{"compound": "Pb at the Σ5 (210)[001] symmetric tilt grain boundary in fcc Cu", "system": "one solute atom per 0.86 nm²", "method": "DFT-r2SCAN", "remark": "not checked against measurements", "FS segregation energy with the solute in its most stable site on either fracture surface, substitutional site in bulk Cu as zero (negative = bound) [eV]": -2.69}
{"compound": "Al at the Cu(111)/TiN(111) coincidence interface with N-terminated TiN", "system": "1 solute per 0.66 nm², 4:3 surface unit cell match, twist angle 30°, TiN strain -2.4% and -2.4%", "method": "DFT-r2SCAN", "remark": "not checked against measurements; an idealized interface, with no sites tried inside the TiN; may not be fully relaxed", "free-surface segregation energy of a solute from a substitutional site in bulk Cu to the TiN fracture surface (negative if bound) [eV]": -1.39}
{"compound": "In impurity at the coincidence-matched Cu(111)/Ta(110) (bcc) heterointerface", "system": "0.78 nm² of interface per solute atom, supercell with 14:10 surface cells, rotation angle 10.2°, in-plane strains in Ta of 3.1% and -2.7%", "method": "DFT-r2SCAN", "remark": "not checked against measurements; an idealized interface, with no sites tried inside the Ta; the conductor would break within itself first", "ΔE_seg^s, bulk Cu substitutional site → Cu fracture surface (negative if segregation is favored) [eV]": -1.22}
{"compound": "Ti segregated to the coincidence interface between Cu(111) and Ru(0001)", "system": "0.72 nm² of interface per solute atom, supercell with 13:12 surface cells, rotation angle 16.1°, in-plane strains in Ru of -2.7% and -2.7%", "method": "DFT-r2SCAN", "remark": "not checked against measurements; an idealized interface, with no sites tried inside the Ru; the conductor would break within itself first", "segregation energy E_seg^surf for the Ru free surface exposed by fracture, measured from a substitutional bulk Cu site (< 0 if bound) [eV]": -0.82}
{"compound": "S at the Cu/rock-salt TaN coincidence interface (Cu(111) ∥ TaN(111), Ta-terminated)", "system": "1 solute per 0.72 nm², 13:9 surface unit cell match, twist angle 13.9°, TaN strain -2.3% and -2.3%", "method": "DFT-r2SCAN", "remark": "not checked against measurements; an idealized interface, with no sites tried inside the TaN; the partner has distorted; the conductor would break within itself first", "ΔE_seg^s, bulk Cu substitutional site → Cu fracture surface (negative if segregation is favored) [eV]": -2.21}
{"compound": "Cu(111)/double-layer graphene coincidence interface containing Cl", "system": "area per solute 0.66 nm², commensurate at 12:13 surface cells, twist angle of 16.1°, in-plane strains of -1.5% and -1.5% in the graphene", "method": "r2SCAN+rVV10", "remark": "not checked against measurements; an idealized interface, with no sites tried inside the graphene", "ΔE_seg^s, bulk Cu substitutional site → Cu fracture surface (negative if segregation is favored) [eV]": -3.85}
{"compound": "Mn at the coincidence heterointerface of Cu(111) on Si-terminated 3C-SiC(111)", "system": "1 solute per 0.72 nm², 13:9 surface unit cell match, twist angle 13.9°, SiC strain -1.4% and -1.4%", "method": "DFT-r2SCAN", "remark": "not checked against measurements; an idealized interface, with no sites tried inside the SiC; may not be fully relaxed; the conductor would break within itself first; includes a transfer of charge that parted faces wouldn't have", "free-surface segregation energy of a solute from a substitutional site in bulk Cu to the SiC fracture surface (negative if bound) [eV]": -0.20}
{"compound": "Cl segregant at the Al-terminated Cu(111)/α-Al2O3(0001) coincidence interface", "system": "1 solute per 0.72 nm², 13:4 surface unit cell match, twist angle 13.9°, Al2O3 strain -4.2% and -4.2%", "method": "DFT-r2SCAN", "remark": "not checked against measurements; an idealized interface, with no sites tried inside the Al2O3; the cell's two interfaces act on each other across the thin layer; the fracture surfaces are metastable", "ΔE_seg^s, bulk Cu substitutional site → Cu fracture surface (negative if segregation is favored) [eV]": -5.44}
{"compound": "Pd at the Cu(111)/Ta2N(0001) coincidence interface (trigonal Ta2N, Ta-terminated)", "system": "1 solute per 0.72 nm², 13:9 surface unit cell match, twist angle 13.9°, Ta2N strain -1.2% and -1.2%", "method": "DFT-r2SCAN", "remark": "not checked against measurements; an idealized interface, with no sites tried inside the Ta2N; the conductor would break within itself first", "ΔE_seg^s, bulk Cu substitutional site → Cu fracture surface (negative if segregation is favored) [eV]": -0.20}
{"compound": "Mn at the coincidence interface of Cu(111) with Al-terminated wurtzite AlN(0001)", "system": "one solute atom per 0.72 nm², matched at 13:9 surface cells, rotated by 13.9°, AlN strained by -2.2% and -2.2%", "method": "DFT-r2SCAN", "remark": "not checked against measurements; an idealized interface, with no sites tried inside the AlN; the host has moments that may be an artifact; the conductor would break within itself first", "ΔE_seg^s, bulk Cu substitutional site → Cu fracture surface (negative if segregation is favored) [eV]": -0.11}
{"compound": "In at the coincidence interface of Cu(111) with β-Si3N4(0001)", "system": "one solute atom per 0.50 nm², matched at 9:1 surface cells, rotated by 0°, Si3N4 strained by -0.3% and -0.3%", "method": "DFT-r2SCAN", "remark": "not checked against measurements; an idealized interface, with no sites tried inside the Si3N4; the conductor would break within itself first; the fracture surfaces are metastable; includes a transfer of charge that parted faces wouldn't have", "free-surface segregation energy of a solute from a substitutional site in bulk Cu to the Si3N4 fracture surface (negative if bound) [eV]": -0.90}